Calculated properties

Sc2Rh3Si5 (space group C2/c) / DFT-r2SCAN / volume 15.4 Å³ per atom
primitive-mixed CuAu copper zinc tin sulfide / DFT-r2SCAN / mean Bader basin volume (Cu) 13.9 Å³ / mean Bader basin volume (Zn) 13.2 Å³ / mean Bader basin volume (Sn) 18.6 Å³ / mean Bader basin volume (S) 24.7 Å³
trigonal CaZrPt2Ga2 (space group P-3m1, no. 164) / DFT-r2SCAN / electrons per atom (filled shells, Ga 4p) 2.5 / band centre from the Fermi level (filled shells, Ga 4p) -2.71 eV
orthorhombic ScZrGe4 (space group Amm2, no. 38) / DFT-r2SCAN / elastic constant (C44) 74.3 GPa / elastic constant (C55) 83.1 GPa / elastic constant (C66) 97.8 GPa
Hf4AuC2Bi (space group P-6m2) / DFT-r2SCAN / elastic constant (C11) 256 GPa / elastic constant (C12) 99.9 GPa / elastic constant (C13) 99.4 GPa / elastic constant (C33) 255 GPa / elastic constant (C44) 42.9 GPa
scheelite-type barium tungstate (space group I41/a, no. 88) / DFT-r2SCAN / field gradient Vzz (O) 1.79 ×10²¹ V/m² / field gradient's asymmetry (O) 0.37 / quadrupole coupling size (O) 1.11 MHz / highest NQR line (O) 0.324 MHz
BaSrTiSe4 (space group P21/m) / r2SCAN + SOC / valence spin splitting 0.00 meV / valence spin splitting coefficient α 0.00 eV Å / conduction spin splitting 0.00 meV / conduction spin splitting coefficient α 0.00 eV Å
SrGaSn (space group P3m1) / DFT-r2SCAN / permittivity at 633 nm (ε1) 5.0 / permittivity at 633 nm (ε2) 21
orthorhombic La4AlSn8 (space group Pmm2, no. 25) / DFT-r2SCAN / electrons per atom (filled shells, Sn 5s) 1.4 / band centre from the Fermi level (filled shells, Sn 5s) -7.07 eV / electrons per atom (filled shells, Sn 5p) 2.6 / band centre from the Fermi level (filled shells, Sn 5p) -2.32 eV
rhombohedral La2Pd6P (space group R-3m, no. 166) / DFT-r2SCAN (remark: metallic, and in good metals electrons carry most of the heat) / bulk over shear modulus 4.41 / longitudinal sound speed 4.16 km/s / transverse sound speed 1.74 km/s / mean sound speed 1.96 km/s / Debye temperature 221 K / minimum lattice thermal conductivity 0.61 W/(m K)
orthorhombic GaIrSe3 (space group Pnma, no. 62) / DFT-r2SCAN / volume 24.6 Å³ per atom
Rb2NaCrCl6 (space group Fm-3m) / r2SCAN+U+rVV10 shifted to the HSE06 gap / refractive index at long wavelengths 1.74 / electronic permittivity 3.03 / refractive index at 589 nm 1.78 / Abbe number 28 / onset of direct absorption at 1 per μm 4.23 eV / computed onset above band gap 0.36 eV